Computed values

HSE06 on r2SCAN geometries run on amorphous multicomponent oxide with In, Ga and Zn cations in a mole ratio of 1:2:1, Ga atom (bonded to 4 O; 2.58 Å from the defect) at interstitial H (charge -1; as a hydroxyl; nearest metals Zn at 2.5 Å, Zn at 2.5 Å, Ga at 2.6 Å, Ga at 2.6 Å and Ga at 2.9 Å) (remark: such values missed their lab check; a learned potential made the glass; metals trap two of the electrons, and in HSE06 such forms are almost never as stable as charge +1; includes a lasting rearrangement of the glass) finished: ⁷¹Ga quadrupole coupling C_Q (eQV_zz/h) = 30.2 MHz
r²SCAN run on ZnS (space group F-43m, cubic), Cl replacing S at a full screw dislocation, Burgers vector 1/2⟨110⟩, line along ⟨110⟩, core structure: shuffle set, in the middle of a six-membered ring, one defect per 15.2 Å of line (remark: this method missed its lab check in Si; the core shifts or is rebuilt, so it depends on the defects' spacing) finished: segregation energy to the dislocation with E_F at VBM + 0.12 eV, sign chosen so that positive means attraction = 0.60 eV, segregation energy to the dislocation with E_F at VBM + 2.52 eV, sign chosen so that positive means attraction = 0.99 eV
rev-vdW-DF2 run on the transition state for diffusion of F into the Si-terminated hexagonal MoSi2(10-11) surface, the most weakly bound atom of an adsorbed layer of 9.8 F atoms/nm² (7 per cell), with the others left on the surface, between its most stable site up to 2.15 Å deep and that 2.15 to 4.3 Å deep finished: ν_⊥(F) (lower of two modes perpendicular to the path, fixed host) = 289 cm^-1, frequency ν of the stiffer of the two F vibrations perpendicular to the diffusion path, host held fixed = 381 cm^-1
r2SCAN+rVV10 run on clean MgO(100), F atom (bonded to C; F-C 1.32 Å; one of 2 alike) of intact adsorbed hexafluoroacetylacetone (enol), coverage 0.71 per nm² (remark: at best metastable, as a reacted form is lower; a bond of the surface opens) finished: z coordinate relative to the highest non-hydrogen atom of the slab without adsorbate = 4.0 Å